Simulation summary

## a-InGaZnO4, Zn atom (neighbours O at 1.94, 1.95 and 2.02 Å; H at 1.66 Å; nearest metal Zn at 2.93 Å; 1.66 Å from the defect) at an O vacancy holding two H (charge 0; as two H on metals; the missing O was bonded to 3 In and 1 Zn; nearest metals In at 2.1 Å, In at 2.3 Å, Zn at 2.3 Å, In at 2.4 Å and Zn at 2.9 Å)
HSE06 ΔSCF on r2SCAN geometries results
remark: not checked against measurements; a learned potential made the glass; includes a lasting rearrangement of the glass
core-electron binding energy shift ΔCEBE of Zn 2p from the Zn mean in the defect-free film: 0.16 eV